Computed values

Cu6NbTi5 [Immm, orthorhombic], with the lattice vectors of Ti5NbIr6 | vdW-DF3-opt2 | D(E) averaged from about 0.4 eV below to about 0.4 eV above EF 1.093 states/eV per atom
Bi2Ca5O2 [P4/mmm, tetragonal], +1.2% (001) biaxial strain | HSE | lattice constant a 4.847 Å | unit cell dimension c 9.468 Å | mass density 4.855 g/cm^3 | nearest-neighbor distance averaged over all atoms 2.579 Å | shortest Ca–X distance (X in the first shell) 2.255 Å | longest Ca–X distance (X = first-shell neighbor) 2.451 Å
Rb2SnClBr5 [I4mm] | GGA-PBEsol | volume per atom 32.6 Å³ per atom
Cd2NiC10N4O8H14Cl4 [P-1, triclinic] | GGA-PBEsol | θD from the mean sound velocity 280.9 K
Hg4Cd3S3Se4 [R3m, rhombohedral] | HSE | computed electronic band gap 0.00 eV
Mo2PbSrO8 [I-4, tetragonal] | RS-DDH | computed electronic band gap 4.99 eV
Co2FeTi2 [Immm, orthorhombic] | r²SCAN (remark: doubtful) | D(E) averaged from about 0.2 eV below to about 0.2 eV above EF 0.959 states/eV per atom | electron spin polarization in an energy window around EF -17.98 % | maximum spin magnetic moment on a single atom 2.569 μB
CdHgMg2Se4 [P31m, trigonal] | r²SCAN | electron effective mass m* 0.12 m_0
TiCdBr6 [R-3, rhombohedral] | vdW-DF-cx | ΔHf -1.26 eV per atom
PdPtGe2Si2 [R-3m, rhombohedral] | SCAN (remark: doubtful: it includes the strain energy of another functional's geometry) | ΔHf -0.34 eV per atom
SnLi2F6 [P321, trigonal], +2% (10-10) biaxial strain | evGW0@r2SCAN | computed lowest direct band-gap energy E_dir 10.70 eV
Mn3Nb2Ta [I4/mmm, tetragonal], I4/mmm-type order, 67% pairs of dissimilar atoms | MACE-MPA-0 (machine-learned potential) | ΔHf -0.21 eV per atom